| compound | symmetry | system | functional | remark | result |
|---|---|---|---|---|---|
| double perovskite MgLa2GeO6 | - | +1% uniaxial strain along [11-20] | LDA | doubtful: the cells may differ in a second way, such as a distortion that only some of them made, so their differences needn't come from the stated change | calculated minimum direct energy gap 3.952 eV |
| ZnHfO3 | #161 | - | LDA | - | calculated minimum direct energy gap 3.510 eV |
| InAl3Ga2N6 | Cm | - | r2SCAN | - | d_min(In–first shell) 2.138 angstrom; longest In–neighbour distance in the first coordination sphere 2.178 angstrom |
| B2CO | #122 | at 10 GPa | r2SCAN | - | volume change -3.131 % |
| ScNb2Al4 | #139 | - | r2SCAN | - | ΔEf -0.45 eV/atom |
| CdBeZn2S4 | #156 | +6.75% shear strain between [1-100] and [0001] | HSE06 | - | calculated minimum direct energy gap 2.913 eV |
| MoV2S6 | #148 | - | rVV10 | - | ΔEf -0.89 eV/atom |
| HfNbSn | #139 | - | BLYP | - | density of states within about 0.2 eV of the Fermi energy 0.588 states/eV per atom |